Calculations on Cr<sub>2</sub>Ni<sub>3</sub>B<sub>6</sub> (chromium nickel boride) [Amm2] with r2SCAN yield a DOS at E<sub>F</sub> of 0.47 per eV per atom.
Calculations on intermetallic MgZrCu<sub>2</sub> [P6<sub>3</sub>/mmc] with r2SCAN yield a DOS at E<sub>F</sub> of 0.52 per eV per atom.
With r2SCAN+rVV10, we obtain for Tb<sub>4</sub>Sb<sub>3</sub> (terbium antimonide) [I-43d] a DOS at E<sub>F</sub> of 0.92 per eV per atom.
With r2SCAN, we obtain for intermetallic CaPt<sub>4</sub>Bi [F-43m] a DOS at E<sub>F</sub> of 0.79 per eV per atom.